With DFT (PBEsol), we obtain for Mn$_3$Ni$_3$AsP$_2$ (space group P$\bar{6}$) (biaxial ε$_∥$ = -2.4%, (0001) plane) a volume of 11.2 Å³ per atom.